Simulation summary

| compound | space group | system | functional | remark | result |
|---|---|---|---|---|---|
| Sn3Zr5N | P63/mcm, hexagonal | r²SCAN geometry | r2SCAN | - | ρλ along the a axis at constant λ 32.3 ×10⁻¹⁶ Ω m²; c-axis ρ₀λ figure of merit in the constant-mean-free-path approximation 18.1 ×10⁻¹⁶ Ω m²; constant-mean-free-path ρλ (harmonic mean over the three principal axes) 25.6 ×10⁻¹⁶ Ω m² |
| ordered PtCd0.5Zn0.5 | P4/mmm, tetragonal | r²SCAN geometry | r2SCAN+SOC | - | ρλ along the a axis at constant λ 13.3 ×10⁻¹⁶ Ω m²; c-axis ρ₀λ figure of merit in the constant-mean-free-path approximation 10.2 ×10⁻¹⁶ Ω m²; constant-mean-free-path ρλ (harmonic mean over the three principal axes) 12.1 ×10⁻¹⁶ Ω m² |
| L12 Ir3Ta | Pm-3m, cubic | r²SCAN geometry | r2SCAN+SOC | - | ρ₀ × λ, isotropic constant electron mean free path 14.4 ×10⁻¹⁶ Ω m² |
| chalcopyrite CuTlSe2 | - | r²SCAN geometry | HSE06 | its Fermi surface is small, so slight doping could change this greatly; it has a gap, or nearly one, in some functional, so may be no metal | ρλ along the a axis at constant λ 5420 ×10⁻¹⁶ Ω m²; c-axis ρ₀λ figure of merit in the constant-mean-free-path approximation 8650 ×10⁻¹⁶ Ω m²; constant-mean-free-path ρλ (harmonic mean over the three principal axes) 6190 ×10⁻¹⁶ Ω m² |
| SnAuLi | P63/mmc, hexagonal | r²SCAN geometry | r2SCAN | - | ρλ along the a axis at constant λ 15.5 ×10⁻¹⁶ Ω m²; c-axis ρ₀λ figure of merit in the constant-mean-free-path approximation 10.3 ×10⁻¹⁶ Ω m²; constant-mean-free-path ρλ (harmonic mean over the three principal axes) 13.3 ×10⁻¹⁶ Ω m² |
| InNa2 | C2221, orthorhombic | r²SCAN geometry, a < c < b setting | r2SCAN | its Fermi surface is small, so slight doping could change this greatly | ρλ along the a axis at constant λ 294 ×10⁻¹⁶ Ω m²; product of bulk resistivity and electron mean free path for current along b, with constant mean free path 387 ×10⁻¹⁶ Ω m²; c-axis ρ₀λ figure of merit in the constant-mean-free-path approximation 264 ×10⁻¹⁶ Ω m²; constant-mean-free-path ρλ (harmonic mean over the three principal axes) 307 ×10⁻¹⁶ Ω m² |
| BiPbPd2 | Cm, monoclinic | at the r2SCAN equilibrium geometry, lattice constants ordered c < a < b | PBEsol | - | constant-mean-free-path ρλ (harmonic mean over the three principal axes) 19.4 ×10⁻¹⁶ Ω m² |
| Pb2Mg2Ba | P4/nmm, tetragonal | r²SCAN geometry | r2SCAN+SOC | - | ρλ along the a axis at constant λ 24.7 ×10⁻¹⁶ Ω m²; c-axis ρ₀λ figure of merit in the constant-mean-free-path approximation 451 ×10⁻¹⁶ Ω m²; constant-mean-free-path ρλ (harmonic mean over the three principal axes) 36.1 ×10⁻¹⁶ Ω m² |